DFT results

C$_{14}$H$_{22}$CoN$_{4}$O$_{10}$ in P-1, no. 2 by HSE06 → calculated least direct gap 4.46 eV
potassium copper arsenide (K$_{5}$CuAs$_{2}$) in P6$_{3}$/mmc, no. 194 by r2SCAN+rVV10 → calculated least direct gap 0.68 eV
copper gallium rhodium oxide (CuGaRhO$_{4}$) in Imma, no. 74 by HSE06 → calculated least direct gap 1.71 eV
uranium titanium bromide (UTiBr$_{6}$) in C2/m, no. 12 by HSE06 → calculated least direct gap 1.25 eV
rubidium thallium cadmium bromide (Rb$_{3}$Tl$_{3}$CdBr$_{8}$) in R-3m, no. 166 by HSE06 → calculated least direct gap 4.27 eV, calculated band gap with spin-orbit coupling 4.04 eV, calculated least direct gap with spin-orbit coupling 4.04 eV
Rb2NiCl6 in Fm-3m by HSE06 → calculated least direct gap 1.68 eV, calculated band gap with spin-orbit coupling 1.63 eV
C6H8CuN6O8 in P21/c by r2SCAN+rVV10 → calculated least direct gap 2.07 eV
Cs10Te4Se in I4/m by HSE06 → calculated least direct gap 2.70 eV, calculated band gap with spin-orbit coupling 2.47 eV, calculated least direct gap with spin-orbit coupling 2.57 eV
antifluorite Na$_{2}$S by GW (G0W0@r2SCAN) → calculated least direct gap 4.73 eV, quasiparticle weight at valence top 0.77, quasiparticle weight at conduction bottom 0.83
C$_{15}$H$_{12}$N$_{2}$OS in P-1, no. 2 by HSE06 → calculated least direct gap 3.71 eV, calculated band gap with spin-orbit coupling 3.59 eV
thallium vanadium bromide (Tl$_{4}$VBr$_{7}$) in C2/m, no. 12 by r2SCAN+U+rVV10 → calculated least direct gap 0.80 eV, calculated band gap with spin-orbit coupling 0.78 eV
Ba3VBS7 in Pnma by HSE06 → calculated least direct gap 2.26 eV, calculated band gap with spin-orbit coupling 2.24 eV